According to LAK on r2SCAN geometries, an O atom (neighbours Ga at 1.81 Å (which has 4 O), Ga at 1.91 Å (6 O), In at 2.23 Å (6 O); H at 2.10 Å; 2.1 Å from the defect) at interstitial H (charge 0; as H on metal; nearest metals Zn at 1.7 Å, Ga at 2.2 Å, Ga at 2.7 Å, In at 2.9 Å and Zn at 3.2 Å) in InGaZnO4 (amorphous, quench rate = 3 K/ps) (remark: a learned potential made the glass; this form is never the stable one in HSE06) has a ¹⁷O Fermi contact term of -45.2 MHz, a smallest-magnitude ¹⁷O A-tensor principal component of -22.7 MHz, a ¹⁷O hyperfine principal value (intermediate in magnitude) of -23.3 MHz and a principal ¹⁷O hyperfine coupling constant of largest magnitude of -89.7 MHz.
According to r2SCAN, an O atom (neighbours Ga at 1.87 Å (which has 4 O), Zn at 1.91 Å (4 O), Ga at 2.01 Å (5 O); 3.15 Å from the defect) at an O vacancy (charge +1; the missing O was bonded to 1 In and 2 Zn; nearest metals Zn at 1.7 Å, Zn at 2.2 Å, In at 2.2 Å, Zn at 2.8 Å and In at 3.2 Å) in amorphous phase of In-Ga-Zn-O with 1:1:2 cation stoichiometry (remark: not checked against measurements; a learned potential made the glass; it may ionize in a larger cell; this form is never the stable one in HSE06) has a ¹⁷O Fermi contact term of -30.2 MHz, a smallest-magnitude ¹⁷O A-tensor principal component of -25.6 MHz, a ¹⁷O hyperfine principal value (intermediate in magnitude) of -25.7 MHz and a principal ¹⁷O hyperfine coupling constant of largest magnitude of -39.1 MHz.
At the LAK on r2SCAN geometries level, an O atom (neighbours Ga at 1.83 Å (which has 3 O), Zn at 1.99 Å (4 O), In at 2.12 Å (5 O); 2.9 Å from the defect) at an O vacancy holding one H (charge 0; as H on metal; the missing O was bonded to 1 In, 2 Ga and 1 Zn; nearest metals Ga at 1.7 Å, In at 1.8 Å, Ga at 2.1 Å, Zn at 2.6 Å and Zn at 3.6 Å) in amorphous phase of In-Ga-Zn-O with 1:2:1 cation stoichiometry (remark: not checked against measurements; a learned potential made the glass; this form is never the stable one in HSE06) shows a ¹⁷O Fermi contact term of -40.1 MHz, a smallest-magnitude ¹⁷O A-tensor principal component of -28.9 MHz, a ¹⁷O hyperfine principal value (intermediate in magnitude) of -29.4 MHz and a principal ¹⁷O hyperfine coupling constant of largest magnitude of -62.1 MHz.